Simulation summary

transition-state theory on RPBE with r²SCAN+rVV10's prefactor predicts that a single Ir adatom on Cu(110) under 3% of biaxial compression (remark: not checked against measurements; the adatom is metastable, as it's lower once it enters or rearranges the surface; the adatom is partly embedded, or the surface buckles under it; the prefactor is assumed, and may be tenfold off) has an exchange rate per path with a surface atom at 25 °C of 2e+11 s⁻¹.